| Compound | Functional | Remark | Result |
|---|---|---|---|
| a-Te<sub>50</sub>Ge<sub>37</sub>Se<sub>13</sub> | r2SCAN+rVV10 | a learned potential made the glass | constant-volume specific heat (harmonic approximation, 100 K) 0.190 J g⁻¹ K⁻¹; constant-volume specific heat (harmonic approximation, 150 K) 0.217 J g⁻¹ K⁻¹; constant-volume specific heat (harmonic approximation, 200 K) 0.229 J g⁻¹ K⁻¹; constant-volume specific heat (harmonic approximation, 250 K) 0.235 J g⁻¹ K⁻¹; constant-volume specific heat (harmonic approximation, 300 K) 0.238 J g⁻¹ K⁻¹; constant-volume specific heat (harmonic approximation, 400 K) 0.242 J g⁻¹ K⁻¹ |
| amorphous Al<sub>2</sub>O<sub>3</sub>-doped SiO<sub>2</sub> (7 mol% Al<sub>2</sub>O<sub>3</sub>) | r2SCAN+rVV10 | a learned potential made the glass; the cells have voids | constant-volume specific heat (harmonic approximation, 100 K) 0.258 J g⁻¹ K⁻¹; constant-volume specific heat (harmonic approximation, 150 K) 0.411 J g⁻¹ K⁻¹; constant-volume specific heat (harmonic approximation, 200 K) 0.540 J g⁻¹ K⁻¹; constant-volume specific heat (harmonic approximation, 250 K) 0.648 J g⁻¹ K⁻¹; constant-volume specific heat (harmonic approximation, 300 K) 0.740 J g⁻¹ K⁻¹; constant-volume specific heat (harmonic approximation, 400 K) 0.879 J g⁻¹ K⁻¹ |
| a-Si-La-O-N (cation ratio Si:La = 93:7, N/(N+O) = 0.63) | r2SCAN+rVV10 | a learned potential made the glass | constant-volume specific heat (harmonic approximation, 500 K) 0.839 J g⁻¹ K⁻¹; constant-volume specific heat (harmonic approximation, 600 K) 0.897 J g⁻¹ K⁻¹ |
| a-Si<sub>0.65</sub>H<sub>0.35</sub> (2.146 g/cc) | r2SCAN+rVV10 | a learned potential made the glass | constant-volume specific heat (harmonic approximation, 500 K) 1.05 J g⁻¹ K⁻¹; constant-volume specific heat (harmonic approximation, 600 K) 1.10 J g⁻¹ K⁻¹ |